Calculated properties

Formula	Case	Method	Remark	Vacuum-referenced VBM of the slab's upper half [eV]	LUMO energy of the top half of the slab with respect to the vacuum level [eV]
Cl-terminated Ge(100)-(2×1) (one Cl on each dimer atom) after adsorption of 18.8 O per nm²	1.28 nm² surface cell	HSE06//r2SCAN+rVV10	a rebuilt layer, which a real surface needn't reach; r2SCAN+rVV10 missed its lab check on level shifts	-6.44	-4.45